Ni2PdCu3 (R-3m)
functional: DFT-r2SCAN
quadrupole coupling size (Cu): 9.13 MHz
highest NQR line (Cu): 4.86 MHz

Cs2Co(CO3)2 (C2/m, No. 12)
functional: r2SCAN+U+rVV10
mean electron effective mass: 48.00 m_e

Fr2AgCl5 (I4mm, No. 107)
functional: r2SCAN+rVV10
hole mass (in the ab plane): 3.2 m_e
hole mass (along c): 1.4 m_e

Mg2AgN (Cmcm, No. 63)
functional: DFT-r2SCAN
absorption of a small sphere in water (400 to 700 nm): 36 μm²/μm³
absorption of a small sphere in water (700 to 1350 nm): 4.7 μm²/μm³